Computed values

## KBa7Fe2Ti3Nb3O24 [R3m]
r²SCAN+U results
largest atomic moment: 4.02 μB
lead of parallel spins over the best other order: -14 meV per magnetic atom

## MnFeNi6 [P4/mmm]
DFT (r2SCAN) results
largest atomic moment: 3.55 μB
lead of parallel spins over the best other order: 89 meV per magnetic atom

## monoclinic Tm10AsS11 [No. 12]
DFT (r2SCAN) results
remark: 4f moments left out
net magnetic moment: 0.00 μB/atom

## rhombohedral SrLa3Al6Th4Si6O10 [No. 160]
DFT (r2SCAN) results
net magnetic moment: 0.00 μB/atom

## cubic Rh-Zn-Al compound Rh4ZnAl3 [No. 229], spin-orbit: if heavy
DFT (r2SCAN) results
resistivity at 300 K of a square wire 8 nm wide in r2SCAN, with any correction for spin-orbit coupling: 32.7 μΩ cm
thermal conductivity of the electrons at 300 K: 194 W/(m K)

## tetragonal Sr6BiS2ClF10 [No. 107]
r²SCAN+rVV10 results
formation energy: -3.63 eV/atom

## monoclinic TiTeCl3F5 [No. 8]
r²SCAN+D3 results
formation energy: -2.35 eV/atom

## trigonal barium magnesium phosphide (BaMg2P2) [No. 164]
hybrid DFT (HSE06) results
formation energy: -1.07 eV/atom

## tetragonal cadmium gallium tin arsenide (CdGa2SnAs4) [No. 82]
r²SCAN+rVV10 results
calculated band gap: 0.20 eV

## monoclinic silver manganese oxide (AgMn4O8) [No. 8]
DFT (r2SCAN) results
net magnetic moment: 0.08 μB/atom

## tetragonal zinc cobalt sulfide (ZnCoS2) [No. 122], (1 0 2)-oriented surface
DFT (r2SCAN) results
surface energy: 0.70 J/m2

## MgBe7Te8 [P213]
r²SCAN+rVV10 results
calculated band gap: 2.38 eV

## rhombohedral LaBi2Te4I(11-20) surface [No. 160]
r²SCAN+rVV10 results
surface energy: 0.56 J/m2

## cubic ordered Hf0.75Ti0.25N [No. 221]
DFT (r2SCAN) results
largest atomic moment: 0.24 μB
magnetisation: 0.00 T
size of the spin polarisation at Fermi level: 0.00 %
lead of parallel spins over the best other order: -13 meV per magnetic atom

## tetragonal Ta-V-Re compound Ta5VRe4(1 0 5) surface [No. 123]
DFT (r2SCAN) results
surface energy: 3.21 J/m2

## TiNbS3 [R-3]
DFT (r2SCAN) results
bulk modulus: 85 GPa

## rhombohedral hafnium zirconium nitride (Hf2ZrN2) [No. 160]
DFT (r2SCAN) results
volume: 14.1 Å³/atom

## orthorhombic ordered SnAs1.5P0.5 [No. 55]
AMSET without the carriers' screening of phonons (r²SCAN's bands fitted to HSE06's, with spin-orbit coupling) results
Seebeck coefficient with 10¹⁹ holes per cm³ at 900 K by AMSET: 493 μV/K
rate at which polar phonons scatter holes in the pure crystal at 900 K: 38.6 per ps

## B1 cadmium(II) telluride
r²SCAN+rVV10 results
formation energy: -0.40 eV/atom
experiment: CdTe (zincblende, F-43m): formation enthalpy = -22.1 kcal/mol

## V2Mo2O11 [P1]
hybrid DFT (HSE06) results
calculated least direct gap: 2.88 eV

## orthorhombic Sc-Zr-Ru compound ScZr3Ru4 [No. 25]
DFT (r2SCAN) results
density: 8.52 g/cm³
energy above competing phases: 338 meV/atom
states at Fermi level: 0.43 per eV per atom

## Sc3ZrN4 [Cmmm]
r²SCAN, from the Fermi surface results
mean plasma frequency: 5.07 eV

## cubic PtGeTe [No. 198], carriers: holes
a thermal average over PBEsol's bands (fitted to HSE06's, with spin-orbit coupling) results
holes' conductivity mass on HSE06's bands: 0.226 mₑ

## tetragonal ordered YSe0.2S0.8 [No. 87]
phonons alone in PBEsol, at 300 K results
mean free path of electrons at 300 K: 4.8 nm

## trigonal Mg12Ti3CO13N [No. 156]
DFT (r2SCAN) results
remark: the magnetic order is undecided
net magnetic moment: 0.02 μB/atom

## tetragonal ordered GaSb0.75As0.25 [No. 121]
hybrid DFT (HSE06) results
calculated band gap: 0.88 eV
experiment: GaSb0.75As0.25 (alloy, F-43m): band gap = 0.68 eV (polycrystal, 300 K, optical)

## tetragonal K2CdSiTe4 [No. 121]
r²SCANh results
formation energy: -0.79 eV/atom

## tetragonal RbTeO3 [No. 107], gap: G0W0
the Bethe-Salpeter equation (on r²SCAN's bands) results
binding energy of the lowest singlet exciton by the Bethe-Salpeter equation: 0.472 eV
separation of the first bright exciton from the lowest singlet: 66 meV
separation of the lowest singlet from the first that isn't dark: 66 meV
total oscillator strength of the first bright exciton: 5.64 per nm³
best-polarised oscillator strength of the first bright exciton: 8.5 per nm³
height of the lowest singlet exciton above the lowest triplet: 163.6 meV

## trigonal diindium sulfide(01-11) surface [No. 164]
DFT (r2SCAN) results
work function: 3.56 eV

## wilkmanite (trinickel tetraselenide) [No. 12]
r²SCAN+rVV10 results
spin polarisation of the current, negative for the minority spin: 38 %
root-mean-square Fermi velocity: 4.21 10⁵ m/s
lowest plasma frequency of any direction: 3.25 eV
resistivity times mean free path: 20.0 10⁻¹⁶ Ω m²
resistivity times mean free path, along the best axis: 18.3 10⁻¹⁶ Ω m²
resistivity times mean free path, along the worst axis: 21.1 10⁻¹⁶ Ω m²

## tetragonal HfGeTe [No. 129]
r²SCAN, intrinsic part, bands filled at 300 K results
spin Hall conductivity in r2SCAN with the spin along its own flow: 176 ħ/e S/cm
spin Hall conductivity in r2SCAN: -247 ħ/e S/cm

## Hg6Cd2ZrTi7O24 [R3]
r²SCANh results
calculated band gap with spin-orbit coupling: 3.15 eV
density: 8.00 g/cm³
energy above competing phases: 84 meV/atom